- D022 zirconium trialuminide: PET-OMat-S (machine-learned potential) lowest optical phonon at the zone centre (negative if imaginary) 123.9 cm⁻¹
- K4H2ClBr (No. 10), (001) plane strained biaxially by +1.5%: DFT (PBEsol) lowest optical phonon at the zone centre (negative if imaginary) 53.16 cm⁻¹